formula	system	method	WF [eV]	measured
rock salt NbC	(001) surface, 6.7 Å film	PBEsol	3.47	NbC (Fm-3m): work function 4.02 eV (298 K)
alpha-W	(110) surface, 17.9 Å film	r2SCAN	4.87	work function 5.25 eV ((110) face, clean surface)